Simulation summary

junction between Al₀.₁₂₅Ga₀.₈₇₅N and Al₀.₆₂₅Ga₀.₃₇₅N on AlN(0001) by HSE06 + spin-orbit coupling (remark: this method failed a lab check: barrier for holes) -> ΔE_v (first layer relative to the second layer) 0.478 eV
junction between Ge and In₀.₆₂₅Ga₀.₃₇₅P on Ge(110) by HSE06 + spin-orbit coupling -> ΔE_v (first layer relative to the second layer) 0.918 eV, theoretical band gap of the first layer 0.716 eV, theoretical band gap of the second layer 1.761 eV
junction between Al₀.₇₅Ga₀.₂₅N and Al₀.₉₃₇₅Ga₀.₀₆₂₅N on AlN(0001) by HSE06 + spin-orbit coupling (remark: this method failed a lab check: barrier for holes) -> ΔE_v (first layer relative to the second layer) 0.103 eV
junction between PbHfO₃ and PbZrO₃ on PbHfO₃(001) by a dielectric-dependent hybrid + spin-orbit coupling -> ΔE_v (first layer relative to the second layer) -0.021 eV, theoretical band gap of the first layer 3.484 eV, theoretical band gap of the second layer 3.623 eV
junction between Ba₀.₅Pb₀.₅TiO₃ and CaHf₀.₅Ti₀.₅O₃ on CaHf₀.₅Ti₀.₅O₃(001) by a dielectric-dependent hybrid + spin-orbit coupling -> ΔE_v (first layer relative to the second layer) 1.266 eV, theoretical band gap of the first layer 2.461 eV, theoretical band gap of the second layer 4.917 eV
junction between KTaO₃ and SrSnO₃ on KTaO₃(001) by a dielectric-dependent hybrid + spin-orbit coupling -> ΔE_v (first layer relative to the second layer) 0.433 eV, theoretical band gap of the first layer 3.775 eV, theoretical band gap of the second layer 4.530 eV
junction between PbHf₀.₅Ti₀.₅O₃ and LaAl₀.₅Lu₀.₅O₃ on PbHf₀.₅Ti₀.₅O₃(001) by a dielectric-dependent hybrid + spin-orbit coupling -> ΔE_v (first layer relative to the second layer) 0.757 eV, theoretical band gap of the first layer 3.279 eV, theoretical band gap of the second layer 6.440 eV
junction between β-Al₁.₅In₀.₅O₃ and β-Al₀.₇₅Ga₁.₂₅O₃ on β-Ga₂O₃(010) by a dielectric-dependent hybrid + spin-orbit coupling (remark: this method failed a lab check: barrier for holes) -> ΔE_v (first layer relative to the second layer) -0.255 eV
junction between SrHfO₃ and AgNbO₃ on NdScO₃(001) by a dielectric-dependent hybrid + spin-orbit coupling -> ΔE_v (first layer relative to the second layer) -1.264 eV, theoretical band gap of the first layer 6.321 eV, theoretical band gap of the second layer 2.225 eV
junction between β-Al₀.₂₅Ga₁.₇₅O₃ and β-Al₀.₂₅In₀.₂₅Ga₁.₅O₃ on β-Ga₂O₃(010) by a dielectric-dependent hybrid + spin-orbit coupling (remark: this method failed a lab check: barrier for holes) -> ΔE_v (first layer relative to the second layer) 0.010 eV
junction between Al₀.₈₁₂₅Ga₀.₁₈₇₅As and Ge on GaAs(110) by HSE06 + spin-orbit coupling -> ΔE_v (first layer relative to the second layer) -1.132 eV, theoretical band gap of the first layer 1.961 eV, theoretical band gap of the second layer 0.711 eV
Hg0.1875Zn0.8125S/In0.375Ga0.625P on Hg0.1875Zn0.8125S(110) by HSE06 + spin-orbit coupling -> ΔE_v (first layer relative to the second layer) -0.965 eV, theoretical band gap of the first layer 2.549 eV, theoretical band gap of the second layer 1.734 eV
junction between Ba₀.₅Sr₀.₅Hf₀.₂₅Sn₀.₇₅O₃ and Ba₀.₅Sr₀.₅Zr₀.₂₅Ti₀.₇₅O₃ on KTaO₃(001) by a dielectric-dependent hybrid + spin-orbit coupling -> ΔE_v (first layer relative to the second layer) -0.704 eV, theoretical band gap of the first layer 5.220 eV, theoretical band gap of the second layer 3.508 eV
MgSe0.625Te0.375/AlSb on InAs(110) by HSE06 + spin-orbit coupling -> ΔE_v (first layer relative to the second layer) -1.694 eV, theoretical band gap of the first layer 2.862 eV, theoretical band gap of the second layer 1.362 eV
junction between Ge and In₀.₀₆₂₅Al₀.₂₅Ga₀.₆₈₇₅As on Ge(110) by HSE06 + spin-orbit coupling -> ΔE_v (first layer relative to the second layer) 0.701 eV, theoretical band gap of the first layer 0.716 eV, theoretical band gap of the second layer 1.557 eV
junction between In₀.₅Ga₀.₅As₀.₇₅P₀.₂₅ and Zn₀.₁₂₅Cd₀.₈₇₅S on MgS₀.₆₂₅Se₀.₃₇₅(110) by HSE06 + spin-orbit coupling -> ΔE_v (first layer relative to the second layer) 1.380 eV, theoretical band gap of the first layer 1.005 eV, theoretical band gap of the second layer 2.191 eV
Al0.375Ga0.625N/In0.1875Al0.5Ga0.3125N on GaN(0001) by HSE06 + spin-orbit coupling (remark: this method failed a lab check: barrier for holes) -> ΔE_v (first layer relative to the second layer) -0.104 eV